{"compound": "As1 Li1 Rh2", "space_group": "#225", "method": "DFT-LDA", "computed band-gap energy [eV]": 0.00}
{"compound": "BiSb3Se3Te3", "space_group": "P1", "system": "As substituting for Sb (next to 2 Se and 4 Te), 1 in 9", "method": "PBE+D3(BJ)", "length of lattice vector a [Å]": 4.159, "b-axis length [Å]": 7.197, "c-axis length [Å]": 10.10, "average nearest-neighbor distance at the 6-coordinate dopant site [Å]": 2.884, "ΔV/V (per-atom volumes) [%]": -1.014}
{"compound": "BiSb3O4Br4", "space_group": "I4mm", "method": "PBE+D3(BJ)", "formation energy from the elements [eV atom⁻¹]": -1.23}
{"compound": "N5 Nb3 Ta2", "space_group": "#187", "system": "Mo(Ta), 1 out of 8", "method": "r2SCAN+SOC", "DOS within ~0.4 eV of EF [states/eV per atom]": 0.075}